Calculated properties

Sn3As2 (R-3m); vdW-DF3-opt2; volumetric mass density 6.48 g/cm3; decomposition energy (negative if stable) 8 meV per atom; electronic DOS g(EF) 0.31 per eV per atom
Mg₂TlSbO₆ (R3̄, #148); r2SCAN+rVV10; volumetric mass density 6.79 g/cm3; decomposition energy (negative if stable) 37 meV per atom; cohesive energy of the solid 4.59 eV per atom
Ca2PtInGaAs3 (P3m1); r2SCAN+rVV10; volumetric mass density 6.01 g/cm3; cohesive energy of the solid 4.04 eV per atom; electronic DOS g(EF) 0.306 per eV per atom
Ni₃K₈H₁₂Br₂ (Pm3̄m, #221); DFT (r2SCAN); volumetric mass density 2.27 g/cm3; decomposition energy (negative if stable) 17 meV per atom; cohesive energy of the solid 2.59 eV per atom
cubic perovskite MnSrO₃; r2SCAN+U; volumetric mass density 5.78 g/cm3; decomposition energy (negative if stable) 40 meV per atom
Si₁₁As₇ (P2/m, #10); DFT (r2SCAN); volumetric mass density 2.98 g/cm3; decomposition energy (negative if stable) 30 meV per atom; cohesive energy of the solid 4.04 eV per atom
Li₄NaF₅ (R3̄m, #166); DFT (r2SCAN); volumetric mass density 2.77 g/cm3; decomposition energy (negative if stable) 26 meV per atom; cohesive energy of the solid 4.27 eV per atom
Ta2WSi6 (I4/mmm); r2SCAN+rVV10; volumetric mass density 9.39 g/cm3; decomposition energy (negative if stable) 51 meV per atom; cohesive energy of the solid 6.38 eV per atom; electronic DOS g(EF) 0.20 per eV per atom
AlMg₂BiTe₂ (P3m1, #156); r2SCAN+rVV10; volumetric mass density 4.55 g/cm3; cohesive energy of the solid 3.13 eV per atom
CsInGe2I6 (R3); r2SCAN+rVV10; volumetric mass density 4.63 g/cm3; decomposition energy (negative if stable) 101 meV per atom; cohesive energy of the solid 2.63 eV per atom
Tl₃GeTe₃ (R3̄, #148); r2SCAN+rVV10; volumetric mass density 7.08 g/cm3; cohesive energy of the solid 2.89 eV per atom; vs lab value: Tl3GeTe3 (triclinic, P-1): density 7.68 g/cm³ (X-ray density)
Ru₃ZrSc₂ (P3̄m1, #164); DFT (r2SCAN); volumetric mass density 8.07 g/cm3; decomposition energy (negative if stable) 0 meV per atom; electronic DOS g(EF) 0.52 per eV per atom
Sn₂In₃Cd (P4/mmm, #123); DFT (r2SCAN); volumetric mass density 7.36 g/cm3; cohesive energy of the solid 2.36 eV per atom; electronic DOS g(EF) 0.44 per eV per atom
AlZn₄Sc₂Li (P4/mmm, #123); DFT-PBEsol; volumetric mass density 5.06 g/cm3; electronic DOS g(EF) 0.32 per eV per atom
GaInCdGeN₄ (Pc, #7); DFT (r2SCAN); volumetric mass density 6.67 g/cm3; cohesive energy of the solid 3.86 eV per atom
Hf₃NdF₁₅ (R3m, #160); DFT (r2SCAN); volumetric mass density 6.05 g/cm3; decomposition energy (negative if stable) 16 meV per atom